Computed values

With r2SCAN, we obtain for AlMg11Ca17 [Cm, No. 8] a V/N of 33.0 A^3/atom.